Computed values

formula, space group, case, theory, remark, result
GaAs, -, "complex of a Sn-for-Ga substitution and an interstitial H atom (Sn_Ga–H_i), charge state 0, C_3v symmetry", DFT-r2SCAN, -, "bond length H-Sn (at the defect, 64-site cell, one k-point) 1.815 Å; net spin moment 0 μB"
amorphous phase of In-Ga-Zn-O with 1:1:2 cation stoichiometry, -, "O atom (bonded to 1 In, 1 Ga and 2 Zn; 2.96 Å from the defect) at an O vacancy holding one H (charge +1; as H on metal; the missing O was bonded to 1 Ga and 2 Zn; nearest metals Zn at 1.7 Å, Zn at 1.8 Å, Ga at 2.6 Å, Zn at 3.1 Å and Ga at 3.2 Å)", HSE06 on r2SCAN geometries, such values missed their lab check; a learned potential made the glass, quadrupole coupling C_Q of ¹⁷O 3.15 MHz
α-cristobalite SiO2(101) with 4.9 single silanols per nm², -, "C atom (bonded to H, 2 C and Sc; C-C 1.42 to 1.43 Å, C-Sc 2.43 Å) of intact adsorbed ScCp3, coverage 0.61 per nm²", HSE06 ΔSCF on r2SCAN+rVV10 geometries, "not checked against measurements; partly dissociated, with a bond stretched by over 18%", "core-level C 1s binding-energy shift (relative to C bonded to H, 2 C and Sc in gaseous ScCp3) -1.17 eV"
zinc-blende InP, F-43m, "vacancy of P, charge +3, atom: In with 3 P at 2.49 Å, 3.1 Å from the defect", HSE06 ΔSCF on r2SCAN geometries, "such values missed their lab check, which had only other elements; one k-point can split like atoms by about 0.3 eV", core-level In 3d binding-energy shift (relative to the perfect crystal) 1.34 eV
wurtzite ZnO, P63mc, "vacancy of Zn, net spin 1 μB at charge -1 and 0 μB at charge -2", DFT-HSE06, such values missed their lab check, emission width at 0 K (electron capture at charge -1) 0.45 eV
the (-112) twin boundary in monoclinic ZrO2, -, -, DFT-r2SCAN, "from thin grains and few k-points, so it can be tenths of an eV off; the two grains' band edges are offset, which narrows the gap; a lower structure may exist; may depend on the cell's size", highest occupied level relative to the bulk valence band maximum 0.12 eV; lowest empty level relative to the bulk conduction band minimum 0.01 eV
MoO2Cl2 adsorbed on the Ru(0001)(2×2)-O surface with O in hcp hollows at 1/4 ML, -, "coverage 0.99 per nm², reacted: split into MoO2Cl (on O and Ru) and Cl (on Ru), 1 Mo-Cl bond opened", rev-vdW-DF2, not checked against measurements; other products may be lower, reactive adsorption energy from the gas (negative if exothermic) -2.45 eV
C DB (three Si back bonds) with the DB atom replaced by P near the interface of SiO2 on the (0001) and (000-1) faces of 4H-SiC, -, "1.0 Å deep in 4H-SiC, interface 2, C-face (000-1) 4H-SiC/SiO2", DFT-HSE06, one site in one model, "net spin moment (charge state 0) 0.00 μB; length of the P atom's shortest bond, to Si (charge state 0) 2.174 Å; intrinsic atomic orbital (IAO) charge of the P atom (charge state 0) -0.31 e"
"unsupported monoclinic θ-Al2O3(010) film (C2/m, 3 cation layers)", -, "indexed with a = 11.8 Å, b = 2.9 Å, c = 5.6 Å, no adsorbates", r2SCAN+rVV10, "this method missed its lab check; the film left that phase as it relaxed, and what it became depends on the search", "change from the bulk in the spacing between cation layers 1 and 2 (counted from the surface, mean of both faces) 2.2 %"
O vacancy with added N near the amorphous Al2O3/amorphous InGaZn4O7 interface, -, 1.9 Å into the a-Al2O3 from interface 1, TASK, one site in one model; a metastable level in HSE06; includes a wider rearrangement of the stack; its depth differs with its charge; the same calculation in HSE06 missed its lab check, transition level above valence band of amorphous InGaZn4O7 (+3/+2) 1.02 eV; transition level above valence band of amorphous InGaZn4O7 (+2/+1) 0.62 eV
MgO, -, "Sc-for-Mg substitution (Sc_Mg), minimum-energy configuration at every charge state", DFT-HSE06, not checked against measurements, relaxation volume (charge 0) 6.3 Å³
reduced-density amorphous InGaZnO4 (ρ = 5.53 g cm⁻³), -, "O atom (bonded to 1 In, 1 Ga and 1 Zn; 2.78 Å from the defect) at an O vacancy holding two H (charge 0; as two H on metals; the missing O was bonded to 1 In and 2 Ga; nearest metals Ga at 1.6 Å, In at 2.2 Å, Ga at 2.5 Å, Zn at 2.9 Å and Ga at 3.6 Å)", LAK on r2SCAN geometries, such values missed their lab check; a learned potential made the glass, quadrupole coupling C_Q of ¹⁷O 4.84 MHz